DFT results

compound & symmetry & system & functional & remark & result \\
\hline
ZrHfO₄ & Pc & Ti_Hf-Ga_Hf pair, polar orthorhombic phase, Hf and Zr in alternate (001) planes, charge 0, spin 1/2, about C1 symmetry, nucleus: Zr with 7 O at 2.03 to 2.25 Å, 2.18 Å from the atom with the most spin & r2SCAN on HSE06 geometries & a lower, rearranged state exists & integrated spin magnetization in the atom's Voronoi volume -0.005 electrons \\
gaseous MgC18H42Si4, the monomer of Mg2(C9H21Si2)4 (C9H21Si2 has SMILES C[Si](C)(C)C=C[CH-][Si](C)(C)C) & - & from the crystal with space group P21, 2 formula units per primitive cell & rev-vdW-DF2 & - & dipole moment 0.63 D \\
borosilicate glass with four B to 15 Si (modelled as Si30B8O72) & - & reaction Si-O + H2 → Si-H + H-O of one molecule with one Si-O bond, at one 1.63 Å bond picked as typical, with the attacked Si bonded to 4 O, and the leaving O to 2 Si at an angle of 124° to the bond & rev-vdW-DF2 on r2SCAN+rVV10 geometries & the same calculation in r2SCAN+rVV10 missed its lab check on reaction energies; the glass is a bond-switching model & ΔEr with respect to the isolated gas molecule and the empty glass host (exothermic if < 0) 1.33 eV \\
amorphous 1:4:1 indium-gallium-zinc oxide & - & Ga atom (bonded to 4 O; 4.00 Å from the defect) at an O vacancy holding one H (charge +1; as H on metal; the missing O was bonded to 1 In, 1 Ga and 2 Zn; nearest metals Zn at 1.9 Å, Zn at 1.9 Å, In at 2.2 Å, Ga at 2.5 Å and Ga at 3.6 Å) & r2SCAN meta-GGA & such values missed their lab check; a learned potential made the glass & gallium-71 quadrupolar coupling C_Q 7.8 MHz; ηQ 0.51 \\
monoclinic ZrO₂ & P2₁/c & V_O-Ca_Zr pair, in its lowest form at each charge & HSE06 hybrid DFT & not checked against measurements & defect relaxation volume in charge state -2 at EF = E_VBM 5.9 Å^3; charge-state -2 relaxation volume, Fermi level pinned to the conduction band edge 7.0 Å^3; dE_f/dε_∥ ((001) biaxial strain, tension positive, charge state -2, EF = E_VBM) -160 meV/%; strain sensitivity of the charged-state formation energy at the VBM, q = -2, uniaxial tensile stress along [100], signed per unit tensile strain -98 meV/% \\
alpha-quartz SiO₂ & P3₂21 & V_O-C_O pair, net spin 1 μB at charge -1 and 0 μB at charge -2 & r2SCAN meta-GGA & such values missed their lab check & relaxation energy in charge state -1, from the equilibrium geometry of charge state -2 1.49 eV; S (q = -1, from the q = -2 geometry) 29; effective phonon energy ħΩ in charge state -1, along the -1/-2 configuration coordinate 45 meV; relaxation energy in charge state -2, from the equilibrium geometry of charge state -1 1.45 eV; S (q = -2, from the q = -1 geometry) 27; effective phonon energy ħΩ in charge state -2, along the -1/-2 configuration coordinate 46 meV \\
Pt adatom on freestanding monolayer 1T-ZrS₂ & - & - & HSE06 hybrid DFT & such sites, shapes and spins missed their lab check & h_Pt above the outer atomic plane (q = -2) 0.42 Å; atomic charge of Pt by Bader partitioning, total charge -2 -0.33 e \\
amorphous 5:1:6 indium-gallium-zinc oxide & - & O atom (neighbours In at 2.08 Å (which has 5 O), In at 2.21 Å (5 O), Zn at 2.22 Å (6 O), In at 2.40 Å (5 O)), defect-free, quenched sample 7 & LAK ΔSCF on r2SCAN geometries & not checked against measurements; a learned potential made the glass & ΔBE(O 1s) relative to the O mean in the defect-free film -0.16 eV \\
the gas-phase dissociative ionization e⁻ + SiI(NMe2)3 → SiI(NMe2)2 + NMe2⁺ (rearranged) + 2 e⁻ & - & - & PBE0-D3(BJ)//ωB97X-D3(BJ) & not checked against measurements & Eth (thermochemical, 0 K) 9.76 eV \\
cubic Mo₃Si & Pm3̄n & interstitial S (Sᵢ) diffusion, at the highest saddle for diffusion in three dimensions, S next to 3 Mo and 2 Si & r2SCAN meta-GGA & rough, from a coarse k-mesh & relaxation volume 19.1 Å^3 \\
trigonal Ta₂C & P3̄m1 & Snᵢ center & r2SCAN meta-GGA & - & Bader charge on Sn -0.86 e; μ(Sn) 0 Bohr magnetons; relaxation volume 24.3 Å^3; minimum Sn-Ta distance 2.45 Å \\
initially bare Mo(100), then modified (added Cl: 2.5 per nm²) & - & recoil ejection of MoCl from the surface, kick along the outward normal to the group MoCl as a whole with ligands that it shared with its neighbours, which has 9 Mo-Mo and 1 Cl-Mo bonds to the surface and whose Mo lies 2.12 Å below the highest atom, 0.79 nm² cell at 0 K, one trajectory after a recoil of 8.093 eV & r2SCAN molecular dynamics & - & restoring force on the MoCl group at t = 15.98 fs 3.91 eV/Å; restoring force on the MoCl group at t = 33.83 fs 3.00 eV/Å; restoring force on the MoCl group at t = 54.13 fs 2.25 eV/Å; restoring force on the MoCl group at t = 77.26 fs 1.75 eV/Å; restoring force on the MoCl group at t = 102.59 fs 1.43 eV/Å; restoring force on the MoCl group at t = 137.41 fs 1.06 eV/Å \\
pristine aluminum (111) substrate & - & N atom (bonded to 2 H and N, and to Al of the surface) of intact adsorbed N2H4, coverage 0.91 per nm² & RPBE ΔSCF on r2SCAN+rVV10 geometries & not checked against measurements & vacuum-referenced N 1s binding-energy shift (work function of the adsorbate-free surface added) vs. gas-phase N₂H₄ (N bonded to 2 H and N) -0.80 eV \\
Ti₅Si₃(0001) slab with one Ge atom substituted at the Ti site 1.1 Å below its Si/Ti-terminated surface & - & - & RPBE on rescaled rev-vdW-DF2 geometries & the same calculation in rev-vdW-DF2 missed its lab check on pure metals & Ge_Ti defect formation energy with chemical potentials from solid Ge and solid Ti 1.97 eV; energy of the impurity at this site relative to the same kind of site 3.8 Å deep (negative means more stable here) -0.07 eV \\
alpha-Al₂O₃ & R3̄c & Be_Al center, charge +2, spin 3/2, about C3 symmetry, nucleus: O with 1 Be at 1.58 Å and 3 Al at 1.88 to 2.05 Å, 2.76 Å from the atom with the most spin, mean of 3 alike & r2SCAN on HSE06 geometries & in a test radical the isotropic part was over 25% off the all-electron value & isotropic hyperfine interaction with the oxygen-17 nucleus -1.99 MHz; ¹⁷O dipolar hyperfine coupling T (A∥ = a_iso + 2T) -2.29 MHz \\
4H-SiC & P63mc & Si on C's site next to interstitial O, in its lowest form at each charge & HSE06 hybrid DFT & it may have changed its form; not checked against measurements & ΔE_form (+2% biaxial strain, (001) plane, q = 0) -1293 meV \\
monoclinic ZnGaInO₄ & P2/m & Hᵢ-V_In pair, with its cations ordered, on the In site with 6 O neighbours at a mean 2.19 Å, net spin 2 μB at charge +2 and 1 μB at charge +1 & r2SCAN meta-GGA & the same atoms are lower as another defect; one charge would lose its carrier to a band; from an extrapolated curve; such values missed their lab check & relaxation energy in charge state +2, from the equilibrium geometry of charge state +1 0.83 eV \\
CHCHN* → C₂H₂* + N* on the Al-terminated Ni₂Al₃(101̄1) surface & - & - & optB88-vdW//rev-vdW-DF2 & not checked against measurements & ΔrE for separately adsorbed species -1.18 eV \\
amorphous SiO₂ with one OH group per six Si atoms (Si₃₆O₇₅H₆ model) & - & reaction Si-OH + HBr → Si-Br + H2O of one molecule with one Si-OH bond, lowest found in a search over such bonds & r2SCAN+rVV10 & barely checked against measurements; the glass is a bond-switching model; probably about 0.2 eV too low, to judge by coupled cluster on molecules & ΔE‡ (relative to the separated gas molecule and glass) 0.59 eV \\
GaN & - & Zn_Ga-Cd_Ga pair, net spin 2 μB at charge 0 and 1 μB at charge -1 & HSE06 + one-dimensional multiphonon theory & from an extrapolated curve; near or past the s-wave limit, so it only shows fast capture; such values missed their lab check badly, and real capture can be far faster & direct NMP hole capture cross section, 300 K, charge state -1 1.8e-13 cm²; direct NMP hole capture cross section, 150 K, charge state -1 3.5e-13 cm²; direct NMP hole capture cross section, 450 K, charge state -1 1.1e-13 cm²; Cp (300 K, direct multiphonon capture, defect charge q = -1 before capture) 1.8e-06 cm³/s; activation energy of the hole capture cross section near 300 K for charge state -1 -0.03 eV \\
dissociation of adsorbed HCOOH into adsorbed COOH and H on O-precovered Ru(0001) (5.9 O atoms per nm²) & - & 1.02 nm² cell & r2SCAN+rVV10//rev-vdW-DF2 & the same calculation in rev-vdW-DF2 missed its lab check on clean surfaces' barriers; the barrier may be too high, as the path starts above the reactants' lowest state & activation energy from the adsorbed reactant 0.77 eV; reverse activation barrier from the separately adsorbed products 0.90 eV; ΔΔE_TS (covered − clean, each vs. gas phase) 0.53 eV \\
β-ZrF₄(100) with one added ZrF₄ unit & - & ligand transfer F* + BCl3 → Cl* + BFCl2, which hands Cl to the added Zr atom (originally bonded to 6 F), 1.54 nm² cell & RPBE//r2SCAN+rVV10 & r2SCAN+rVV10 missed its lab check on barriers & reaction barrier with respect to the adsorbed reactant 0.00 eV; TS energy relative to separated reactants 0.43 eV; barrier for the reverse step, starting from the adsorbed products 0.28 eV \\
pristine cobalt (0001) substrate & - & surface Co atom (bonded to H and 9 Co, and to N of the adsorbate; 0.2 Å above the adsorbate-free surface's top heavy atom) beside the adsorbed product of the step NMe2* → MeN=CH2* + H* (earlier: NMe2 is adsorbed alone), coverage 1.19 per nm² & r2SCAN ΔSCF on r2SCAN+rVV10 geometries & its lab check passed, but had no case like this; its calibration, in a metal, may not carry over; the product may have lower forms; about the mean of a spin-split line & Co 2p3/2 BE (vs. EF, one-point calibration to experiment) 778.43 eV \\
the aqueous cleavage of the Si-N bond of Si(NHSiH3)3-NH2 (a cluster model of silicon nitride) by H3PO4 with H3O⁺ & - & 3 further explicit waters, etchant at 1 mol/L, its parts already together, associative path & LC-ωPBE-D3(BJ)/SMD//B3LYP-D4 & this method missed its lab check & ΔGPC relative to isolated reactants (T = 25 °C) -90.7 kJ mol⁻¹ \\
ZrSi2 & Cmcm & interstitial S, another low site, S takes a site of Si and pushes that atom out, S next to 3 Si and 4 Zr, host Si displaced off the lattice sites, 0.42 Å from the nearest ideal Si site & r2SCAN meta-GGA & - & minimum S-Si distance 2.39 Å; minimum S-Zr distance 2.65 Å \\
B on Si's site with added H near the interface of pseudomorphic Si0.75Ge0.25 on Si(001) & - & 3.4 Å into the Si0.75Ge0.25 from interface 1 & HISS & one site in one model; not checked against measurements & E_bind(H) (relative to the isolated atom, εF at the VBM of Si₀.₇₅Ge₀.₂₅, positive if exothermic) 2.28 eV; binding energy relative to an isolated H atom with the Fermi level at midgap of Si₀.₇₅Ge₀.₂₅ (positive = bound) 1.70 eV; H binding energy relative to the gas-phase atom (positive when bound, electron chemical potential at the Si₀.₇₅Ge₀.₂₅ CBM) 1.11 eV \\
GaSb & - & Hᵢ-Hᵢ pair, charge 0, C1 but nearly Cs symmetry, local vibrational mode: the highest of 4, mainly a stretch of H-H & r2SCAN meta-GGA & - & 1D anharmonic fundamental frequency along this mode 3807 cm⁻¹; anharmonic v = 0 → 2 transition wavenumber 7294 cm⁻¹; ν_anh(0→1) with D replacing both H 2757 cm⁻¹; anharmonic H/D frequency ratio 1.381; relative anharmonic shift from the harmonic wavenumber -7.4 % \\
alpha-MoO₃ & Pnma & Au_Mo center & DD-RSH-CAM & spin-orbit coupling matters here, and is left out; less sure for a partly filled d or f shell & (+/0) thermodynamic transition level above the valence band edge 1.90 eV; donor ionization energy (+/0) 2.75 eV; (0/3−) thermodynamic transition level above the valence band edge 3.40 eV; (0/3−) thermodynamic transition level below the conduction band edge 1.26 eV \\
the reaction Cu(P(CH3)3)(acac)(g) + Al(CH3)3(g) → Cu(s) + Al(acac)(CH3)2(g) + P(CH3)3(g) + CH3(g) & - & acac: acetylacetonate & rev-vdW-DF2 & this method missed its lab check, putting depositions too far uphill & electronic energy change of the reaction, ΔE -0.54 eV; Gibbs free energy of reaction at 200 °C and 1 bar partial pressure of each gas -1.13 eV; Gibbs free energy of reaction at 300 °C and 1 bar partial pressure of each gas -1.23 eV; Gibbs free energy of reaction at 400 °C and 1 bar partial pressure of each gas -1.33 eV \\
cubic Rh & Fm3̄m & Cl randomly substituted for Rh, 2.9 per 100 lattice sites & DFT (PBEsol) & - & theoretical density 12.4 g/cc; (V − V_perfect)/V_perfect at equal number of lattice sites (uncertainty ≥ 0.5 pp) 0.8 % \\
tetragonal rutile SnO₂ & - & In_Sn-In_Sn pair, charge -1, spin 1/2, about Cs symmetry, nucleus: Sn with 6 O at 2.03 to 2.07 Å, 4.68 Å from the atom with the most spin & PBEsol on HSE06 geometries & - & integrated spin magnetization in the atom's Voronoi volume -0.001 electrons \\
Al₀.₂₅Ga₀.₇₅N capped with SiO₂ on its polar surfaces & - & Al atom (bonded to 1 O at 1.81 Å and 3 N at 1.90 to 1.93 Å; bonded to the added O; 1.3 Å into the Al0.25Ga0.75N from the interface at the N face (000-1) of Al0.25Ga0.75N) at an N dangling bond (backed by two Al and one Ga) with O in place of the N (charge 0; 1.0 Å into the Al0.25Ga0.75N from the interface at the N face (000-1) of Al0.25Ga0.75N) in a stack & PBEsol ΔSCF on HSE06 geometries & atoms' shifts narrowly missed their lab check; one small model of the interface; the frozen core made Al's shifts 12% off in test molecules & ΔBE(Al 2p) vs. the interior average of defect-free Al₀.₂₅Ga₀.₇₅N 0.71 eV; initial-state component of the Al 2p binding-energy shift, referenced to the average peak position inside the pristine Al₀.₂₅Ga₀.₇₅N 0.51 eV; screening contribution to the Al 2p core-level shift, referenced to the average inside the Al₀.₂₅Ga₀.₇₅N without the defect 0.20 eV \\